| crystal | symmetry | case | experiment | method | remark | result |
|---|---|---|---|---|---|---|
| 2H-carborundum | #186 | temperature: 300 | SiC (6H, P63mc): thermal conductivity = 4.9 W/(cm K), or 490 W/(m K) (300 K) | Boltzmann equation in the hybrid HSE06 | - | average lattice thermal conductivity at room temperature from the Boltzmann transport equation (HSE06) 529.87 W/(m·K); lattice thermal conductivity along the least conductive direction at room temperature (BTE, HSE06) 481.47 W/(m·K); lattice thermal conductivity anisotropy ratio κ_max/κ_min at room temperature (BTE, HSE06) 1.15; average phonon linewidth as a percentage of frequency at room temperature from a BTE calculation at the HSE06 level 0.13 %; coherence (tunnelling) conductivity normalised to total κ_L at room temperature (HSE06 + BTE) 0.01 % |
| V6Mg5O10F2 (001) | #123 | - | - | r2SCAN+U | - | workfunction 2.7 eV |
| AgLiTe | #216 | - | - | r2SCAN+rVV10 | - | magnetic moment 0.0 μB/atom |
| AuSrBaAs | #216 | temperature: 300 | - | Boltzmann equation in r2SCAN+rVV10 | - | r²SCAN+rVV10 κ_l,avg at room temperature 0.97 W/(m·K); r2SCAN BTE phonon thermal conductivity κ_ph in the direction of poorest heat conduction at room temperature 0.97 W/(m·K); r2SCAN Boltzmann-transport lattice thermal conductivity anisotropy (highest/lowest direction) at room temperature 1.00; mean phonon Γ/ω at room temperature (r2SCAN BTE) 3.97 %; r2SCAN BTE coherent share of κ_lat at room temperature 12.07 % |
| NaWO3 | Pm-3m | - | - | DFT (r2SCAN) | - | magnetic moment 0.0 μB/atom |
| Lu2Ca3Si3O12 | #230 | - | - | r2SCAN, averaged at 300 K, over all directions | - | average effective mass of holes 1.80 m_0 |
| PdLu2Si3 | #20 | - | - | DFT (r2SCAN) | - | compression modulus 118 GPa |
| InGeS3 | #162 | - | - | an optimally tuned hybrid (PBE-based, with a spin-orbit correction) | - | calculated optimally tuned hybrid-functional separation between the lowest direct gap and the fundamental gap 0.71 eV |
| Ta2Sc2SrBa3O12 | #224 | - | - | DFT (r2SCAN) | - | volume per atom 14 A^3/atom |
| Ti2AlC | P63/mmc | - | Ti2AlC (MAX phase, P63/mmc): bulk modulus = 144 GPa | DFT (r2SCAN) | - | compression modulus 145 GPa |
| HgBi2O4 | #12 | - | - | a fit to the RPA's screening (on r2SCAN's bands) | - | inverse screening length 1.31 Å⁻¹ |
| TiFeBiCaO6 | #146 | - | - | HSE06, on the structure from r2SCAN+U, of the electrons alone, at long wavelengths | - | optical refractive index 2.384; n_max − n_min 0.165 |
| BiRhZr | #186 | temperature: 300 | - | Boltzmann equation in PET-MAD, on a structure that the potential relaxed and DFT didn't | - | mean LTC at room temperature (phonon Boltzmann equation, machine-learned force field) 4.38 W/(m·K); MLIP-BTE lattice thermal conductivity κ_L in the best-conducting direction at room temperature 4.83 W/(m·K); Boltzmann-transport lattice thermal conductivity κ_l along the poorest-conducting direction at room temperature from a machine-learned force field 3.48 W/(m·K); MLIP-based Boltzmann-transport lattice thermal conductivity anisotropy (highest/lowest direction) at room temperature 1.39; average lattice thermal conductivity without isotope scattering at room temperature from the Boltzmann transport equation with a machine-learned interatomic potential 4.40 W/(m·K); mean frequency-normalised phonon linewidth at room temperature from MLIP-based Boltzmann transport 1.00 % |
| NiFe2 (101) | #139 | - | - | DFT (r2SCAN) | - | E_surf 2.3 J/m^2 |
| Sr8LaHf3V6O27 | P-31m | double counting: following, bands: r2scan, kelvin: 600 | - | r2SCAN+DMFT at 600 K, paramagnetic, with an assumed rate for phonons | with mostly assumed scattering | dc resistivity ρ at T = 600 K (DMFT) 272 μΩ cm |
| Na3Cu3SeS2 | Cmcm | - | - | r2SCAN+rVV10 with independent particles and HSE06's gap, at long wavelengths | - | IPA birefringence Δn(0) in the static limit 0.469; static refractive index in the independent-particle approximation 2.45 |
| GaInZnGeN4 | #82 | temperature: 300 | - | DFT (r2SCAN) | - | κ_L along c at room temperature (r2SCAN-BTE) 50.79 W/(m·K) |
| V9ON8 | #187 | - | - | DFT (r2SCAN) | - | magnetic moment 0.0 μB/atom |
| Ta3Sr2NaO9 | #165 | - | - | DFT (r2SCAN) | - | compression modulus 173 GPa |
| W7Se6S8 | #190 | - | - | r2SCAN+rVV10 | - | volume per atom 20 A^3/atom |
| AlZnRu2Sc4 | #123 | - | - | DFT (r2SCAN) | - | E_form -0.5 eV/atom |
| Hf2TiNb3O9N3 | P21 | - | - | HSEsol | - | calculated energy gap including spin-orbit interaction 3.58 eV; mass per unit volume 7.59 g/cm3; E_hull (compound itself excluded from the hull) 65 meV atom⁻¹ |
| AlMgBO4 | #74 | - | AlMgBO4 (sinhalite, Pnma): density = 3.465 g/cm³ (single crystal, golden-brown natural gem, lowest values found) | DFT (r2SCAN) | - | mass per unit volume 3.80 g/cm3; E_hull (compound itself excluded from the hull) 319 meV atom⁻¹; cohesive energy (E_coh) 5.97 eV/atom |
| VNbLaBaO6 | #12 | - | - | DFT (r2SCAN) | - | magnetic moment 0.0 μB/atom |
| SrCaCo2N2 | P4/mmm | - | - | hybrid DFT (HSE06) | - | calculated minimum direct energy gap 0.81 eV |
| Au2SbAsTe2 | #9 | - | - | hybrid DFT (HSE06) | - | calculated E_gap 0.6 eV |
| Bi6Ba8O21 | #2 | - | - | DFT (r2SCAN) | - | E_form -2.1 eV/atom |
| SnPd5Ge2 | #140 | start: r²SCAN | - | G0W0 from r2SCAN | - | excited-electron lifetime at 2 eV from one-shot GW 10.6 fs; λ_IMFP of electrons at an energy of 2 eV (G0W0) 5.1 nm; τ_h at 2 eV (G₀W₀) 10.5 fs; inelastic scattering length of holes at 2 eV in the G0W0 approximation 1.2 nm; λ_IMFP of electrons at an energy of 5 eV (G0W0) 1.7 nm |
| C11b Al2Fe | - | - | - | DFT (r2SCAN) | - | maximum on-site magnetic moment 0.91 Bohr magnetons; net magnetization 0.00 T; absolute value of the spin polarization at E_F 0.00 %; energetic preference for ferromagnetism over the lowest-lying alternative ordering -17 meV per magnetic atom |
| Ta3TiSr4O12 | #229 | - | - | DFT (r2SCAN) | - | compression modulus 193 GPa |
| AgMn4O8 | P2/m | - | - | DFT (r2SCAN) | - | volume per atom 11 A^3/atom |
| AlNiNb6 | #200 | - | - | DFT (r2SCAN) | - | mass per unit volume 7.94 g/cm3; E_hull (compound itself excluded from the hull) 63 meV atom⁻¹; DOS(E_F) 1.51 per eV per atom |